First-principles data

- H interstitial at the SiO2/Si0.75Ge0.25(001) interface (Si0.75Ge0.25 strained to Si), depth of 5.6 Å in amorphous SiO2 from interface 1, 1 O neighbor(s) in charge state +1, 1 Si neighbor(s) in charge state -1: HSE06 hybrid DFT (remark: one site in one model; a metastable level; its depth differs with its charge; this method missed its lab check) transition level above valence band of Si0.75Ge0.25 (0/-1) 0.05 eV, transition level below conduction band of Si0.75Ge0.25 (0/-1) 0.86 eV, transition level above valence band of amorphous SiO2 (0/-1) 4.12 eV, transition level below conduction band of amorphous SiO2 (0/-1) 3.35 eV